Simulation summary

* MnCoAs in P-62m: DFT-r2SCAN ε″ (interband, 3 eV) 12, ε″ (interband, 5 eV) 9.1
* Rb4 Sc3 Te8 U1 in #166: r2SCAN+rVV10 E_form -1.40 eV/atom